DFT results

When triclinic Sb2SnTe5 (P1) is calculated with MS-B86bl (remark: doubtful), the m_h* (harmonic average over directions) is 0.600 m0.
We ran DFT-HSE06 on a neutral vacant Co site in cubic ScCoGa3 (Pm-3m) (30 atoms per supercell) and found that its density of states N(E) averaged over approximately E_F ± 0.4 eV is 0.337 states/eV per atom.
We ran DFT-HSE06 on PdPbF6 (R-3) and found that its calculated largest gap near E_F is 3.547 eV and its calculated HOMO-LUMO gap is 3.547 eV.
We ran SOGGA on the (110) surface of tetragonal Y3Ag2Al (P4/mmm) (thickness t = 7.5 Å) and found that its calculated band gap E_g is 0.00 eV.
We ran DFT-r2SCAN on the (001) surface of tetragonal ZrNi4P2 (P42/mnm) (thickness t = 8.9 Å) and found that its surface energy σ is 2.13 J m-2.
We ran DFT-PBEsol on a neutral Co vacancy (site 1 of 3) in Mn6Co5Pt (Immm) (24-atom cell) and found that its average outward movement of the atoms coordinating the defect site is -0.076 Å and its greatest distance moved by any host atom is 0.093 Å.
When monoclinic Ga4AlP4Sb (Cm) is calculated with DFT-r2SCAN, the lattice constant a is 6.836 Å, the b-axis lattice constant is 3.959 Å, the unit-cell edge length c is 16.31 Å, the calculated density is 4.190 g/cm3, the average nearest-neighbour interatomic distance is 2.381 Å and the average distance from Ga to its 4 nearest neighbors is 2.432 Å.
When the (110) surface of tetragonal TiPt2Al (P4/mmm) (thickness t = 6.0 Å) is calculated with r2SCAN+SOC (remark: doubtful), the density of states N(E) averaged over approximately E_F ± 0.2 eV is 0.791 states/eV per atom.
When a neutral vacant As site (site 3 of 4) in monoclinic Ga2AlPAs2 (C2) (48-atom supercell, elemental reference states) is calculated with DFT-HSE06 (remark: doubtful: it includes the strain energy of another functional's geometry), the formation enthalpy is 3.90 eV.
We ran DFT (LDA) on monoclinic YSeO3F (P21/c) and found that its calculated band gap E_g is 4.37 eV.
We ran DFT-PBEsol on the (101) surface of tetragonal scheelite BiVO4 (I41/a) (14.0 Å film) and found that its valence band maximum below the vacuum level is 5.99 eV.
We ran DFT-HSE06 on hexagonal Sc2PAs (P63/mmc) and found that its calculated band gap E_g is 0.00 eV.